{"compound": "HfPdBi", "space_group": "I4mm, no. 107", "system": "neutral Hf antisite on the Bi site, supercell of 27 atoms", "method": "r²SCAN", "density of states within about 0.4 eV of the Fermi level [states/eV per atom]": 0.555}